DFT (r2SCAN) gives hexagonal B4 Sc1 V1 [P6/mmm] a root-mean-square Fermi velocity of 4.83 10⁵ m/s, a plasma frequency along a of 4.27 eV, a plasma frequency along b of 4.27 eV and a plasma frequency along c of 2.87 eV.

DFT (r2SCAN) predicts that orthorhombic As1 Ba3 Ga3 [Imm2] has a root-mean-square Fermi velocity of 3.29 10⁵ m/s, a plasma frequency along a of 2.65 eV, a plasma frequency along b of 1.65 eV and a plasma frequency along c of 0.72 eV.

DFT (r2SCAN) gives W5Si3N [P63/mcm] a root-mean-square Fermi velocity of 3.35 10⁵ m/s, a plasma frequency along a of 3.21 eV, a plasma frequency along b of 3.21 eV and a plasma frequency along c of 4.41 eV.

DFT (r2SCAN) gives Pt3Cd2 [I4/mmm] a root-mean-square Fermi velocity of 8.24 10⁵ m/s, a plasma frequency along a of 7.02 eV, a plasma frequency along b of 7.02 eV and a plasma frequency along c of 4.93 eV.

DFT (r2SCAN) predicts that trigonal Co2 Ga1 Ge2 [P3̄m1] has a root-mean-square Fermi velocity of 5.24 10⁵ m/s, a plasma frequency along a of 4.38 eV, a plasma frequency along b of 4.38 eV and a plasma frequency along c of 2.98 eV.

DFT (r2SCAN) gives orthorhombic Ge1 Ni3 Y4 [Pmm2] a root-mean-square Fermi velocity of 3.05 10⁵ m/s, a plasma frequency along a of 3.25 eV, a plasma frequency along b of 3.45 eV and a plasma frequency along c of 1.70 eV.

DFT (r2SCAN) gives Li2ZnSi [P63/mmc] a root-mean-square Fermi velocity of 7.74 10⁵ m/s, a plasma frequency along a of 3.40 eV, a plasma frequency along b of 3.40 eV and a plasma frequency along c of 1.74 eV.

DFT (r2SCAN) gives MAX-phase Sc₂GaC a root-mean-square Fermi velocity of 3.79 10⁵ m/s, a plasma frequency along a of 4.49 eV, a plasma frequency along b of 4.49 eV and a plasma frequency along c of 0.67 eV.

DFT (r2SCAN) predicts that Pd2NbAl [Fm-3m] has a root-mean-square Fermi velocity of 4.29 10⁵ m/s, a plasma frequency along a of 4.11 eV, a plasma frequency along b of 4.11 eV and a plasma frequency along c of 4.11 eV.

DFT (r2SCAN) predicts that tetragonal Ca1 Nb2 Tc3 [P4/mmm] has a root-mean-square Fermi velocity of 4.40 10⁵ m/s, a plasma frequency along a of 5.92 eV, a plasma frequency along b of 5.92 eV and a plasma frequency along c of 3.38 eV.

DFT (r2SCAN) predicts that cubic Au1 Sb1 [Fm3̄m] has a root-mean-square Fermi velocity of 13.79 10⁵ m/s, a plasma frequency along a of 9.98 eV, a plasma frequency along b of 9.98 eV and a plasma frequency along c of 9.98 eV.

DFT (r2SCAN) gives orthorhombic Ni2 Sn1 Y2 [Immm] a root-mean-square Fermi velocity of 3.88 10⁵ m/s.

DFT (r2SCAN) predicts that V₂GaN MAX phase has a root-mean-square Fermi velocity of 2.24 10⁵ m/s, a plasma frequency along a of 3.10 eV, a plasma frequency along b of 3.10 eV and a plasma frequency along c of 1.94 eV.

DFT (r2SCAN) gives orthorhombic Ir2 Mg1 Y2 [Immm] a root-mean-square Fermi velocity of 4.68 10⁵ m/s.

DFT (r2SCAN) predicts that rhombohedral As3 Sn4 [R3̄m] has a root-mean-square Fermi velocity of 8.94 10⁵ m/s, a plasma frequency along a of 5.40 eV, a plasma frequency along b of 5.40 eV and a plasma frequency along c of 3.77 eV.

DFT (r2SCAN) predicts that monoclinic O10 P3 Pb2 [Cm] has a root-mean-square Fermi velocity of 1.82 10⁵ m/s.